DFT results

V$_{3}$Mo$_{3}$Si$_{2}$ (space group R32, No. 155), substitutional Sb impurity at the Si site, 1 in 8 by DFT (r2SCAN) => near-Fermi-level density of states (DOS, window half-width ≈ 0.4 eV) 0.465 states/eV per atom
YGa$_{5}$Al (space group P4/mmm, No. 123), neutral Ga interstitial, 28-atom cell by MS-PBEl => near-Fermi-level density of states (DOS, window half-width ≈ 0.4 eV) 0.381 states/eV per atom
Sn$_{2}$GeTe$_{4}$ (space group P$\bar{1}$, No. 2), substitutional Al impurity at the Sn site, 1 in 10 by hybrid DFT (HSE06) => near-Fermi-level density of states (DOS, window half-width ≈ 0.4 eV) 0.297 states/eV per atom
LaCuO$_{3}$ (space group R$\bar{3}$c, No. 167), substitutional Mg impurity at the La site, 12.5% Mg by hybrid DFT (HSE06) (remark: doubtful) => near-Fermi-level density of states (DOS, window half-width ≈ 0.4 eV) 0.163 states/eV per atom
Fe3NiSi4 (space group R3), neutral Ni-on-Fe antisite, 32-atom cell by DFT (r2SCAN) => near-Fermi-level density of states (DOS, window half-width ≈ 0.4 eV) 0.354 states/eV per atom, degree of spin polarisation around E$_{F}$ -27.59 %, net spin magnetic moment per cell 6.573 μ_B, maximum local spin moment 0.873 μ_B
La$_{2}$PdCuGe$_{2}$ (space group P$\bar{6}$m2, No. 187), substitutional Si impurity at the Ge site (next to 3 Pd), 25% Si by r2SCAN+D3(BJ) => near-Fermi-level density of states (DOS, window half-width ≈ 0.4 eV) 0.559 states/eV per atom
Mg2Pt6B (space group Fm-3m), Cd substituting for Mg, 1 in 8 by HISS => near-Fermi-level density of states (DOS, window half-width ≈ 0.4 eV) 0.343 states/eV per atom
Rh$_{4}$InSe$_{8}$ (space group F$\bar{4}$3m, No. 216), substitutional I impurity at the Se site (3-fold site), 3.12% I by DFT (r2SCAN) => near-Fermi-level density of states (DOS, window half-width ≈ 0.4 eV) 0.529 states/eV per atom